DFT results

According to r2SCAN+rVV10, amorphous Si0.58C0.37H0.05 (ρ = 2.159 g/cm³) (remark: a learned potential made the glass) has a Young's modulus of 125 GPa, an average nearest-neighbor bond length of 2.010 Å, a formation energy of 0.287 eV atom⁻¹ and a hydrostatic pressure P of -4.8 GPa.